zinc substituting for tin in a free-standing black-phosphorus-like puckered SnS monolayer by HSE06 (remark: a lower bound, as the guest's own compounds aren't counted; not checked against measurements) => formation energy when neutral (Sn-rich, with Zn from hcp Zn) -0.37 eV, formation energy when neutral (S-rich, with Zn from hcp Zn) -1.19 eV
H_S in free-standing monolayer 1T-HfS$_{2}$ by rev-vdW-DF2 (remark: depends on the cell's size; not checked against measurements) => formation energy when neutral (from H2 gas and α-S) 2.42 eV
Sn on W's site beside a vacancy of Se in free-standing monolayer 2H-WSe2 by r2SCAN+rVV10 (remark: not checked against measurements) => formation energy when neutral (from α-Sn, bcc W and solid Se) 5.84 eV
Ti monovacancy in a free-standing TiS$_{3}$ monolayer by rev-vdW-DF2 (remark: the same atoms are lower as another defect; not checked against measurements) => formation energy when neutral (from hcp Ti) 6.10 eV, formation energy when neutral (Ti-rich) 6.10 eV, formation energy when neutral (S-rich) 1.94 eV